Calculated properties

r²SCAN on HSE06 geometries predicts that Cr on Ge's site in diamond-cubic Ge [Fd-3m] (at the measured lattice, charge -1, spin 3/2, about C3v symmetry) (remark: may be spin-contaminated; sensitive to the k-mesh) has a net unpaired spin on all chromium atoms combined of 3.50 electrons and a net unpaired spin on all germanium atoms combined of -0.50 electrons.

DD-PBE0 on HSE06 geometries predicts that substitutional Cr on the Zr site (Cr_Zr) in m-O₂Zr (charge -1, spin 3/2, about C1 symmetry) has a net unpaired spin on all chromium atoms combined of 2.88 electrons, a net unpaired spin on all oxygen atoms combined of 0.09 electrons and a net unpaired spin on all zirconium atoms combined of 0.03 electrons.

r²SCAN on HSE06 geometries predicts that Cr on La's site in hexagonal La2O3 [P-3m1] (charge -1, spin 2, about C1 symmetry) has a net unpaired spin on all chromium atoms combined of 3.68 electrons, a net unpaired spin on all lanthanum atoms combined of 0.07 electrons and a net unpaired spin on all oxygen atoms combined of 0.25 electrons.